First-principles data

When CH₃OH(ads) → CH₃O(ads) + H(ads) on MeCp-covered Ir(111) (1.9 MeCp/nm²) (A = 1.61 nm²) is calculated with rev-vdW-DF2 (remark: not checked against measurements), the reaction energy (each species adsorbed separately) is 0.06 eV.